Calculated properties

hybrid DFT (HSE06) predicts that a V_Si-4H complex near the Si3N4/Si(001) interface (distance from interface 1 into the Si: 3.8 Å) (remark: one site in one model; one charge is only metastable; this method missed its lab check) has a +2/0 CTL with respect to the VBM of Si of -0.23 eV and a +1/0 CTL with respect to the VBM of Si of -0.46 eV.
TASK predicts that interstitial H near the SiO2/Si(110) interface (4.4 Å inside a-SiO2 from interface 1, coordinated by 1 O (q = +1) or 1 Si (q = -1)) (remark: one site in one model; a metastable level in HSE06; its depth differs with its charge; the same calculation in HSE06 missed its lab check) has a +1/0 CTL with respect to the VBM of Si of 0.68 eV.
hybrid DFT (HSE06) predicts that an O vacancy with added F near the interface of Al-doped HfO2/SiO2 on Si(001) (0.5 Å into the amorphous SiO2 from interface 2, the first interface of SiO2 with HfO2) (remark: one site in one model; one charge is only metastable; the passivant doesn't stay bonded at the defect; this method missed its lab check) has a 0/-1 CTL with respect to the VBM of Si of -1.21 eV.
HISS predicts that N on the Si site near the interface of HfO2 on Si(001) (1.8 Å inside the Si from interface 1, where its top (001) surface meets HfO2) (remark: one site in one model; one charge is only metastable; includes a wider rearrangement of the stack; the same calculation in HSE06 missed its lab check) has a +1/-1 CTL with respect to the VBM of Si of -0.25 eV, a 0/-1 CTL with respect to the VBM of Si of -0.77 eV and a -1/-3 CTL with respect to the VBM of Si of 2.11 eV.
DFT (r2SCAN) gives an O vacancy with added H near the interface of Si4O5N2 on Si(001) (0.6 Å into the Si from interface 2) (remark: one site in one model; the same calculation in HSE06 missed its lab check) a 0/-1 CTL with respect to the VBM of Si of 0.76 eV.
HISS predicts that an O vacancy near the interface of a ZrO2 and SiO2 bilayer on Si(001), ZrO2 outermost (1.8 Å inside the amorphous ZrO2 layer from interface 3 (second SiO2/ZrO2 boundary), 3 Zr neighbours bonded) (remark: one site in one model; one charge is only metastable; the glass itself may hold the carrier; the same calculation in HSE06 missed its lab check) has a +1/0 CTL with respect to the VBM of Si of 1.45 eV.